We ran r2SCAN+rVV10//rev-vdW-DF2 on the reaction tmm* → CH2C(CH)CH2* + H* on Mo/N-terminated β-Mo2N(001) (tmm: trimethylenemethane) (remark: not checked against measurements; the program warned about an electronic state) and found that its reaction energy with each species adsorbed separately is 0.01 eV.
We ran r²SCAN on the vacancy–hydrogen complex (Va_Mg–H_i) in MgO (magnesium monoxide) (charge -1, atom: Mg with 6 O at 1.99 to 2.11 Å, 4.2 Å from the defect) and found that its Mg Bader charge q (ground state) is 1.66 e and its defect-induced change in the Bader charge on magnesium is -0.01 e.
When the bond scission of adsorbed CH2N that gives HCN* and H* on molybdenum (110) is calculated with r2SCAN+rVV10//rev-vdW-DF2 (remark: the same calculation in rev-vdW-DF2 missed its lab check), the activation barrier relative to the adsorbed reactant is 0.31 eV.
We ran r2SCAN on r2SCAN+rVV10 geometries on a C atom (in C4H8O; bonded to 2 H and 2 C; one of 2 alike) of reacted butanal (turned into C5H11O (with CH3 from the slab, on Si)) on a-SiO2 (4.1 Si-CH3/nm²) (surface coverage 0.69 nm⁻²) (remark: one small patch, and a learned potential made the glass; other products may be lower) and found that its ground-state QTAIM charge of C is 0.08 e, its final-state partial charge on C from Bader analysis, including the charge of the core hole is -1.09 e and its screening electrons gained by the adsorbate with the core hole (Bader count, which overstates charge transfer) is 0.21.
We ran LC-ωPBE-D3(BJ)/SMD//B3LYP-D4 on the aqueous cleavage of the Si-O bond of SiF3-OH by OH⁻ (associative pathway, 3 additional explicit waters, etchant concentration 1 mol/L) (remark: this method missed its lab check) and found that its Gibbs free energy barrier at 25 °C (largest rise from the reactants or any preceding minimum) is 61.1 kJ/mol and its log₁₀(k_TST/s⁻¹) per bond (25 °C, [etchant] = 1 M) is 2.1.
When polar orthorhombic (Pca21) ZrO2 with Y on 6.25% of the cation sites and compensating vacancies on 1.56% of the O sites ((001) film at -2% biaxial strain, one quasi-random Zr30Y2O63 cell, uniform polarization reversal with the polar and spacer layers swapping roles) is calculated with PBEsol (remark: not checked against measurements), the switching barrier Eb is 34.6 meV per formula unit, the relative energy of the reversed state (initial state = 0, dopants not redistributed) is 22.0 meV per formula unit and the half of the polarisation reversal 2P_s along the c-axis is 53.5 μC cm⁻².
We ran ωB97X-D3(BJ) on the transition state for HfI4 + Si(OH)(NH2)3 → Hf(OSi(NH2)3)I3 + HI in the gas phase (singlet path; second reactant: a molecular model of a silanol on nitride; surface modeled: silicon nitride) (remark: another of the model's groups binds in the highest saddle, which may lie too low) and found that its length of the developing hydrogen–iodine bond is 1.70 Å and its forming-bond H-I Mayer BO is 0.77.
When K on Ga's site in wurtzite GaN [P63mc] (charge -2, no free-carrier scattering, averaged over directions) is calculated with r2SCAN + T-matrix and Boltzmann transport (remark: this method missed its lab check on dopants that give free carriers; the defect's scattering is probably a little low), the lattice thermal conductivity κL (300 K, 1e17 defects/cm³) is 240 W m-1 K-1, the lattice thermal conductivity at 300 K for a defect concentration of 1 × 10¹⁸ cm⁻³ is 233 W m-1 K-1, the κ_lat(300 K) at a defect concentration of 1×10¹⁹ cm⁻³ is 192 W m-1 K-1, the phononic thermal conductivity at 300 K with 1 × 10²⁰ defects per cubic centimeter is 94.4 W m-1 K-1 and the kL (300 K, defect conc. 1e21 cm⁻³) is 29.8 W m-1 K-1.
We ran r2SCAN-D4//PBE0-D3(BJ) on the gas-phase reaction Ga(nacnac) → Ga + nacnac (nacnac: N,N'-dimethyl-2,4-pentanediiminato) (remark: not checked against measurements) and found that its BDE_298 is 388.8 kJ/mol.
When one CO molecule in hydrogenated amorphous carbon (a-C:H, 36 at.% H, C96H54 cell) (bottleneck of a single cell, C21 ring, center 1.32 Å from nearest unperturbed host atom, min. contact O–H 2.03 Å) is calculated with r2SCAN+rVV10 (remark: the glass is a bond-switching model; for the intact gas, which may also react with the glass), the site-to-site jump distance across the barrier is 5.5 Å, the largest net host-atom displacement for the hop across the barrier is 0.4 Å, the barrier height of that single hop above the higher of its two minima, at coarser numerical settings is 0.97 eV and the single-hop migration barrier from the deeper site (coarser settings) is 1.57 eV.
When c-CH(CH3)CH2CH2CH2CH2/Ru(0001) is calculated with rev-vdW-DF2, the adsorption zero-point energy difference, adsorbed minus free state is -0.08 eV, the net Bader charge of the adsorbate is 0.01 e, the ΔΦ_ads at an area of 1.02 nm² per adsorbate is -0.82 eV and the highest unscaled harmonic adsorbate frequency ω_max is 2997 cm-1.
We ran r2SCAN + SOC + Boltzmann transport with a constant relaxation time on orthorhombic Li2La2Si3 [No. 63] (after r2SCAN structural relaxation, unit cell with a < c < b) (remark: the same calculation in r2SCAN missed its lab check on Hall coefficients for a constant mean free path; the mean Hall coefficient's sign depends on the scattering that is assumed; so anisotropic that a polycrystal's value can lie far from the mean) and found that its initial slope dρ_H/dB of the ordinary Hall resistivity for B ∥ a at 295 K (negative if electron-like) is -22.9 ×10⁻¹⁰ m³/C, its ordinary low-field Hall coefficient RH for B ∥ b at 295 K (negative for electrons) is 36.3 ×10⁻¹⁰ m³/C, its ordinary part of the weak-field Hall coefficient at 295 K for H//c (RH < 0 if electron-like) is 25.3 ×10⁻¹⁰ m³/C and its direction-averaged ordinary low-field Hall coefficient RH at 295 K (negative for electrons) is 12.9 ×10⁻¹⁰ m³/C.
When the gas-phase dissociative ionization e⁻ + W(O)Me → WMe⁺ + O + 2 e⁻ is calculated with B2GP-PLYP-D3(BJ)//ωB97X-D3(BJ) (remark: not checked against measurements), the thermochemical reaction threshold ΔE(0 K) is 14.76 eV.
When the reaction OH* + H2 → H* + H2O on amorphous MoO3 with 4.1 OH/nm² (model of the native oxide on Mo) (surface cell area 1.46 nm²) is calculated with ωB97M-V//r2SCAN+rVV10 (remark: not checked against measurements; one patch of a glass that a learned potential made; other bonds change too), the reaction energy from the separated reactants to the separated products is 2.00 eV and the gaseous product desorption energy is 0.88 eV.
We ran detailed balance with unit sticking on rev-vdW-DF2 on AlBr adsorbed on the (110) facet of Al3Ti with Al as the terminating layer (remark: this method missed its lab check on binding energies) and found that its log10 k_des(200 °C) in s⁻¹ is -5.8, its log10 k_des(300 °C) in s⁻¹ is -2.1 and its log10 k_des(400 °C) in s⁻¹ is 0.5.
We ran PBEsol on ZrO2 in the polar orthorhombic Pca2_1 structure with Al replacing 3.12% and Gd replacing 3.12% of the cations, charge-balanced by vacancies on 1.56% of the O sites (fully relaxed, one Zr30AlGdO63 special quasirandom structure (SQS), single-domain, x_1 along the long axis and x_3 along P, with P referenced to fluorite) (remark: not checked against measurements) and found that its elastic constant C44 is 73 GPa, its elastic constant C55 is 68 GPa and its elastic constant C66 is 104 GPa.
We ran detailed balance with unit sticking on r2SCAN+rVV10//rev-vdW-DF2 on AlBr2I adsorbed on the (110) facet of Al3Ta with Al as the terminating layer (remark: the same calculation in rev-vdW-DF2 missed its lab check on binding energies) and found that its log10 k_des(200 °C) in s⁻¹ is -9.7, its log10 k_des(300 °C) in s⁻¹ is -5.0 and its log10 k_des(400 °C) in s⁻¹ is -1.8.
We ran RPBE on rescaled rev-vdW-DF2 geometries on N in place of one Si atom 3.0 Å below the Co/Si-terminated CoSi(100) surface (N relaxes off the site) (remark: the same calculation in rev-vdW-DF2 missed its lab check on pure metals; run without spin, though it may be magnetic) and found that its energy of the impurity at this site relative to the same kind of site 4.4 Å deep (negative means more stable here) is -0.37 eV.
When tetragonal (P42/nmc) Hf0.5Zr0.5O2 with Be on 3.12% of the cation sites and compensating vacancies on 1.56% of the O sites (clamped to the polar phase's (111) plane at -2% biaxial strain, in its own lowest orientation, one quasi-random Zr16Hf15BeO63 cell) is calculated with PBEsol (remark: the same calculation in r2SCAN+rVV10 missed its lab check; the tetragonal cell is distorted, and is tetragonal only on average), the mean static k value at fixed strain is 33.9, the clamped out-of-plane static dielectric constant, with the fourfold axis tilted about 55° from the normal is 30.6, the lowest principal low-frequency permittivity at constant strain, electronic plus ionic is 18.9, the second-largest principal static permittivity at constant strain is 34.8 and the highest principal static k value at fixed strain is 48.0.
When a surface F atom (bonded to Al of the adsorbate; 1.0 Å below the adsorbate-free surface's top heavy atom) beside reacted AlMe3 (split into C2H6AlF (with F from the slab, on F) and CH3 (on Si)) on F-terminated Si(100)-(2×1) (one F per dimer atom) (surface coverage 0.85 nm⁻²) is calculated with r2SCAN ΔSCF on r2SCAN+rVV10 geometries (remark: its lab check passed, but had no case like this; other products may be lower), the F 1s binding energy (referenced to the vacuum level of the adsorbate-free surface, calibrated to one measured line) is 690.68 eV.
We ran r²SCAN on an O atom (bonded to 3 Ga; 2.86 Å from the defect) at an O vacancy holding one H (charge +1; as H on metal; the missing O was bonded to 3 Ga; nearest metals Ga at 1.8 Å, Ga at 1.8 Å, Ga at 2.2 Å, Ga at 3.5 Å and Ga at 3.9 Å) in amorphous indium gallium oxide with an atomic In:Ga ratio of 1:5 (remark: such values missed their lab check; a learned potential made the glass) and found that its nuclear quadrupole coupling constant C_Q of ¹⁷O is 4.94 MHz and its electric field gradient asymmetry parameter is 0.15.
We ran r2SCAN+rVV10 on Hf(OiPr)4 adsorbed on amorphous Si3N4 with 4.3 NH2 and 4.3 NH per nm² (coverage 0.43 per nm², intact) (remark: partly dissociated, with a bond stretched by over 18%; one small patch, and a learned potential made the glass; the surface is metastable, as it has a lower form; a bond of the surface opens) and found that its net Bader charge of the adsorbate is -0.09 e and its change in vacuum level on adsorption is -0.24 eV.
We ran LDA on polar orthorhombic (Pca21) Hf0.5Zr0.5O2 with Ga on 6.25% of the cation sites and compensating vacancies on 1.56% of the O sites ((001) film at +2% biaxial strain, one quasi-random Hf15Zr15Ga2O63 cell, single domain, axis 1 the long one and 3 along the polarization as counted from fluorite) (remark: not checked against measurements) and found that its elastic constant C11 is 280 GPa, its elastic constant C22 is 364 GPa, its elastic constant C33 is 361 GPa, its elastic constant C23 is 122 GPa, its elastic constant C13 is 97 GPa and its elastic constant C12 is 92 GPa.
When the N PKA in hexagonal AlN (aluminium nitride) [No. 186] (hexagonal wurtzite lattice, struck atom bound to 4 aluminum atoms, cell of 192 atoms at 0 K, a single 22.6 eV recoil in the [0.45 -1 0.55 0.56] direction, 32° from heading straight for a bonded atom, initial line of flight missing the aluminum atom 1.6 Å ahead by 1.0 Å) is calculated with r2SCAN molecular dynamics, the PKA kinetic energy at t = 2.55 fs is 19.98 eV, the PKA kinetic energy at t = 3.84 fs is 16.51 eV, the PKA kinetic energy at t = 5.17 fs is 12.51 eV, the PKA kinetic energy at t = 8.28 fs is 9.45 eV, the PKA kinetic energy at t = 12.12 fs is 6.97 eV and the PKA kinetic energy at t = 17.6 fs is 3.77 eV.
We ran RPBE + Boltzmann transport with electron-phonon scattering on cubic LiPtAl2 [No. 225] (remark: the same calculation in r2SCAN missed its lab check on Hall coefficients for a constant mean free path) and found that its ordinary Hall coefficient for ωcτ ≪ 1 at 295 K (RH < 0 for electrons) is 1.88 ×10⁻¹⁰ m³/C and its 295 K carrier Hall mobility (phonon scattering only) is 27 cm2/V·s.
When the reaction O-H* + Mo(MeCp)(CO)2(NO) → O-Mo(CO)2(NO)* + MeCpH (Mo(MeCp)(CO)2(NO) = dicarbonyl(methylcyclopentadienyl)(nitrosyl)molybdenum) at a full inhibitor layer of aniline (bound by aniline + OH* → C6H6N* + H2O; 4.5 per nm²), less one molecule per cell, on amorphous Al2O3 with 7.2 OH per nm² (1.11 nm² cell, gas at 10 Pa) is calculated with transition-state theory on ωB97M-V//r2SCAN+rVV10 (remark: not checked against measurements; from a constrained structure, not a true saddle; one patch of a glass that a learned potential made; the slab has a lower form; with estimated vibrations), the common logarithm of the forward reaction rate coefficient (per second, from the adsorbed state) at 250 °C is -32.9.
When the reaction Cu(Cp)* → Cu* + (Cp)* on Al-terminated θ-CuAl2(001) is calculated with RPBE//rev-vdW-DF2 (remark: this method puts whole depositions too far uphill; the surface itself rearranges), the reaction energy with each species adsorbed separately is 0.34 eV.
We ran optB88-vdW//rev-vdW-DF2 on the reaction WO2Cl2* + SiH3* → WO2Cl* + SiH3Cl* on the Si-terminated tetragonal WSi2(112) surface (remark: the same calculation in rev-vdW-DF2 missed its lab check) and found that its energy barrier measured from the isolated adsorbed reactants is 1.16 eV.
When substitutional copper on the nitrogen site (Cu_N) in orthorhombic MoN (molybdenum mononitride) [No. 62] (rich limits from the elemental reference phases or the onset of spontaneous vacancy formation, neglecting secondary compound phases) is calculated with r²SCAN (remark: not checked against measurements; the perfect host can distort, which makes this less sure), the solution energy of Cu under Mo-rich conditions, relative to bulk Cu is 4.03 eV and the solution energy of Cu under N-rich conditions, relative to bulk Cu is 5.06 eV.
We ran HSE06 (relaxed in HSE06) + transition-state theory with r2SCAN prefactors on V_O in a-Ga-Zn-O (Ga:Zn = 1:5) (simulation cell of 150 atoms, sample ID 7) (remark: a learned potential made the glass; not checked against measurements; corrected for the glass's own relaxation) and found that its lg(D / cm² s⁻¹) at 100 °C for q = +2 is -21.2, its lg(D / cm² s⁻¹) at 200 °C for q = +2 is -17.1, its lg(D / cm² s⁻¹) at 300 °C for q = +2 is -14.4 and its lg(D / cm² s⁻¹) at 400 °C for q = +2 is -12.5.
We ran r²SCAN on the (31-42) twin boundary of WC (WC structure) (remark: not checked against measurements) and found that its separation work with plain, relaxed crystal surfaces as the final state is 4.67 J m-2 and its single-crystal cleavage work parallel to the boundary planes is 8.48 J m-2.
We ran BEEF-vdW on rescaled rev-vdW-DF2 geometries on hydrogen outdiffusion at the iridium (100) surface (absorbed H (up to 2.15 Å deep) to adsorbed, each in its lowest-energy site, 1.7 atoms/nm²) (remark: the real surface reconstructs, unlike this one) and found that its effective barrier for the overall process, ZPE not included is 0.22 eV.